{"compound": "Ru on the Al site at the coincidence interface between RhAl(110) and O-terminated α-quartz SiO₂(0001)", "system": "solute at the most compressed of the Al sites, 1.25 nm² of interface per solute, matching 10:6 surface unit cells, rotated 0°, SiO₂ at 0.9% and -1.1% strain", "method": "r2SCAN", "remark": "not checked against measurements; an idealized interface, with no sites tried inside the SiO2; the partner has distorted", "segregation energy from a substitutional site in bulk RhAl (negative if bound) [eV]": 1.97}